DFT results

r2SCAN meta-GGA run on Ni7Ir2Cu2 in P-1, no. 2 finished: μ_0M_s = 0.60 T, spin polarization at EF = -54 %
r2SCAN meta-GGA run on Ag6AlF12 in R-3, no. 148 finished: μ_0M_s = 0.13 T, spin polarization at EF = -100 %